Calculated properties

* Mg$_{2}$CuI$_{5}$ (No. 63): r2SCAN+rVV10 m*$_{DOS}$,e 1.24 m_0, m*$_{e}$ along the lightest axis 0.52 m_0, m*$_{e}$ along the heaviest axis 0.76 m_0, energy separation to the next conduction band at the CBM 0.35 eV, DOS effective mass m$_{d}$* for holes 5.02 m_0, hole effective mass in the lightest direction 0.55 m_0
* NbS2Br2 (P-1): r2SCAN+rVV10 effective hole mass m$_{h}$* along the direction of largest mass 10.22 m_0, vertical energy spacing from the valence band edge to the next band below 1.12 eV, smallest splitting between the lowest and next conduction bands near the conduction band minimum 0.44 eV, smallest energy separation to the next band among states near the valence band maximum 0.74 eV, mean in-plane effective mass of holes m$_{h}$* 4.88 m_0
* Sn$_{4}$Li$_{5}$Na (No. 160): r2SCAN meta-GGA integrated solar absorptance A$_{sol}$ of an optically flat surface 50 %, quasi-static Q$_{LSPR}$ (−ε$_{1}$/ε$_{2}$) at 555 nm 0.00, reflectance R at λ = 555 nm 43 %, visible light transmission (VLT) at 10 nm film thickness 28 %, difference in reflectivity between polarization directions at a wavelength of 555 nm 18 points, principal plasma energy ratio ħω_p,mid/ħω_p,max 1
* ZnHf2N3 (R3m): r2SCAN meta-GGA average volume per atom 11.9 A^3/atom